Calculated properties

Task: estimate the DFT (r2SCAN) result for a (001) slab of CsRu2Si2 (I4/mmm).
Answer: surface energy 0.31 J m⁻²

Task: estimate the DFT (r2SCAN) result for KSc2Hf3B8O2 (R-3m).
Answer: elongation of the equilibrium morphology 1, Wulff area ratio A_{hkl}/A_total for the dominant form 72 % and equilibrium morphology sphericity 0.61

Task: estimate the DFT (r2SCAN) result for V2SiO4 (Pnma).
Answer: volumetric mass density 4.21 g cm⁻³, formation energy with respect to competing phases 50 meV/atom and E_coh per atom 6.18 eV/atom

Task: estimate the an optimally tuned hybrid (PBE-based, with a spin-orbit correction) result for Bi3InS6 (P21/m).
Answer: computed direct–fundamental bandgap difference (optimally tuned hybrid functional) 0.08 eV

Task: estimate the DFT (r2SCAN) result for Li2GeO3 (C2/c).
Answer: volumetric mass density 4.45 g cm⁻³, formation energy with respect to competing phases -42 meV/atom and E_coh per atom 4.73 eV/atom
When Li2GeO3 (Cmc21) is measured, the density is 3.49 g/cm³ (single crystal).

Q: What does r2SCAN+U give for TlPbY15Ni15O56 (R-3m)?
A: The volumetric mass density is 6.09 g cm⁻³.

Task: estimate the DFT (r2SCAN) result for CsBa7Sc4Nb4O24 (P-43m).
Answer: volumetric mass density 5.98 g cm⁻³, formation energy with respect to competing phases 38 meV/atom, E_coh per atom 6.41 eV/atom and DOS(E_F) 0.38 per eV per atom

Q: What does DFT (r2SCAN) give for a (110) slab of NdNiSi2 (Cmcm) (NM calculation)?
A: The surface energy is 1.47 J m⁻².

Task: estimate the r2SCAN+rVV10 result for Sc2S3 (Fddd).
Answer: volumetric mass density 2.94 g cm⁻³, formation energy with respect to competing phases -112 meV/atom and E_coh per atom 5.75 eV/atom
In experiments on Sc2S3 (Fddd), the density is 2.91 g/cm³ and the cohesive energy is 5.71 eV per atom (heats of formation).

Q: What does band alignment in G0W0 (on r2SCAN's bands) give for a (0001) slab of Na3(CO3)F (R-3c) (remark: about 1.5 eV less on a face of like energy)?
A: The G0W0 ionization potential of the most stable surface is 8.07 eV and the G0W0 electron affinity of the most stable surface is -0.64 eV.

Task: estimate the RPBE result for V36Au12C25 (P31m) (compare: mixture).
Answer: V_0 (RPBE) 11.59 A^3/atom and formation energy computed using the RPBE functional -0.415 eV/atom

Q: What does DFT (r2SCAN) give for ordered Cd0.5Zn0.5SnO3 (R3)?
A: The shear modulus is 48 GPa and the E is 131 GPa.

Q: What does HSEsol give for Sn2Ge7Si2 (P42/ncm)?
A: The computed smallest direct band-gap energy E_g,dir is 1.06 eV, the volumetric mass density is 5.04 g cm⁻³ and the formation energy with respect to competing phases is 46 meV/atom.

Task: estimate the DFT (r2SCAN) result for a (100) slab of Ba2Ni2SnP (Cmc21).
Answer: surface energy 0.52 J m⁻²

Q: What does r2SCAN+U give for NiCr2O4 (Imma)?
A: The O₂ evolution overvoltage is 0.85 V, the reaction free energy of the OH* → O* step is 0.86 eV, the ΔG_OH* is 0.57 eV and the unsigned offset of the step free energy ΔG(OH → O) from 1.6 eV is 0.74 eV.

Task: estimate the DFT (r2SCAN) result for Ca5La5Ge6 (Amm2).
Answer: formation energy per atom -0.81 eV/atom